formula, case, theory, remark, BE(Ir 4f7/2) relative to the Fermi edge with single-line experimental calibration [eV], Ir 4f7/2 relative binding energy (substrate line set to zero) [eV], "Ir 4f7/2 XPS shift due to initial-state effects, measured from the substrate's own peak [eV]", final-state term of ΔEB(Ir 4f7/2) relative to the substrate peak [eV]
bare Ir(111), "surface Ir atom (bonded to 9 Ir, and to P of the adsorbate; 0.2 Å above the adsorbate-free surface's top heavy atom) beside intact adsorbed PCl3, coverage 0.98 per nm²", r²SCAN ΔSCF on r²SCAN+rVV10 geometries, "its lab check passed, but had no case like this; at best metastable, as a reacted form is lower", 60.86, 0.05, -0.23, 0.28